the decomposition of the SiO adsorbate to O and Si adatoms on rhodium (111) was studied in rev-vdW-DF2 (remark: not checked against measurements), where its energy of reaction with all species adsorbed separately equals 0.31 eV.
the dissociation of adsorbed CH3CHOH into adsorbed CH2CHOH and H on Co(0001) was studied in optB88-vdW//rev-vdW-DF2 (remark: the same calculation in rev-vdW-DF2 missed its lab check), where its activation energy from the adsorbed reactant equals 0.46 eV.
Within HSE06-D3(BJ)//r2SCAN+rVV10, the reaction O-H* + HfCp2Me2 → O-Hf(C5H5)2Me* + CH4 (HfCp2Me2 = bis(cyclopentadienyl)dimethylhafnium) at a full inhibitor layer of butylphosphonic acid (bound by BuPO3H2 + OH* → PC4H10O3* + H2O; 3.4 per nm²), less one molecule per cell, on a-SiO2 (4.1 OH/nm²) (A = 1.45 nm² per cell) (remark: not checked against measurements; a higher saddle may lie on the way; one patch of a glass that a learned potential made; the slab has a lower form) is found to have a transition-state energy relative to the separated reactants of 0.08 eV, an ETS − EIS, with the adsorbed state as initial state (IS) of 0.98 eV and a ΔE‡ shift of the TS level by the inhibitor (inhibited − uninhibited, best site on each) of 0.91 eV.
the gas-phase dissociative electron attachment e⁻ + Bi(vinyl)2 → Bi(vinyl)⁻ + C2H3 was studied in r2SCAN-D4//ωB97X-D3(BJ) (remark: not checked against measurements), where its thermochemical threshold Eth(0 K) equals 0.88 eV.
the gas-phase dissociation Hf(MeCp)2Me⁻ → Hf(MeCp)2 + CH3⁻ was studied in ωB97M-V//ωB97X-D3(BJ) (remark: not checked against measurements; a ground state's spin is unsure), where its fragmentation energy at 0 K equals 3.44 eV.
Within r2SCAN+rVV10, hydroxylated bixbyite In2O3(111), with 3.4 bridging OH per nm², after adsorbing 1.1 HF per nm² (1.78 nm² cell) (remark: a rebuilt layer, which a real surface needn't reach; from a provisional projection) is found to have an initial-state average ICOHP of the back bonds to In left unbroken, for surface O that gains 1 added H neighbours of -3.93 eV and a final-state average ICOHP of the unbroken back bonds to In of surface O atoms having 1 added H neighbours of -2.90 eV.
Within TASK on r2SCAN geometries, heavily doped GaAs (F-43m) with 3.12% substitution of As by C ([C] = 6.9×10²⁰ cm⁻³) (neutral dopants arranged periodically, fixed undoped r2SCAN cell, without spin-orbit interaction) (remark: not checked against measurements) is found to have a VBM shift upon doping, with host-core alignment of 0.035 eV, a spectral weight retained by the valence band edge of 98 %, a C-projected weight of the valence-band edge of 1.7 %, a doping-induced conduction band edge shift (aligned at the host cores) of -0.178 eV, a conduction-band-edge spectral weight after doping of 80 % and a C share of the CB edge of 3.9 %.
S substituting for Cu at the coincidence interface of Al-terminated θ-CuAl2(001) with Ti(0001) (substituting on the most compressed Cu site, one solute atom per 1.08 nm², matched at 3:15 surface cells, rotated by 15°, Ti strained by 0.1% and -3.6%) was studied in r²SCAN (remark: not checked against measurements; an idealized interface, with no sites tried inside the Ti; the partner has distorted; the host has moments that may be an artifact; the interface was relaxed in a higher electronic state; the solute relaxes over 1 Å off that site), where its energy of the segregated solute minus that of the solute on a substitutional site in bulk CuAl2 equals -2.33 eV.
N on O's site in amorphous In-Zn oxide (In:Zn = 2:1) (at an O site originally bonded to Zn at 2.09 Å, In at 2.15 Å, In at 2.17 Å, In at 2.21 Å) was studied in r²SCAN (remark: a learned potential made the glass; not checked against measurements, and a related check on crystals missed; one site in one model; in a larger cell the conduction band may take its electrons), where its O-vacancy filling reaction energy vs. ½N2 (q_empty = +2, q_filled = -1, EF at CBM, favorable below zero) equals 1.76 eV.
N on O's site in a stack of monoclinic HfO2(010) between TiN(001) electrodes (2.1 Å from the electrode's outer plane at interface 1, at a site bonded to 3 Hf + 1 Ti, 9.4×10¹³ per cm²) was studied in GGA-PBEsol (remark: one site in one model; includes another atom's leaving its site), where its number of electrons transferred from the defect to the electrode (Bader) equals -0.33 and its Bader charge on N equals -1.49 e.
Within rev-vdW-DF2, the reaction Ru(Me-amd)* → Ru(CH3NC(CH3)NCH2)* + H* on Ru(0001) (Me-amd: N,N'-dimethylacetamidinate) is found to have a transition-state C–H bond length for the bond being broken of 1.48 Å, a magnitude of the TS imaginary frequency with the slab atoms held fixed of 887 cm^-1, a net Bader charge of the adsorbate at the transition state of -0.54 e and a ΔZPE‡ (forward) of -0.19 eV.
the aqueous conversion of [Ce(HO2)2(H2O)5]⁺ (distorted tricapped trigonal prismatic, doublet, ligand bound by 2 O and 2 OH, protonated at coordinated O ×2) to [Ce(HO2)2(H2O)4]⁺ (square antiprismatic, doublet, ligand bound by 2 O and 2 OH, protonated at coordinated O ×2) (balanced by liquid water; ligand, in any protonation state: peroxide) was studied in PBE0-D3(BJ)/SMD//B3LYP-D4 with no outer waters (remark: not checked against measurements), where its standard Gibbs free energy change at 25 °C equals -13.6 kJ/mol.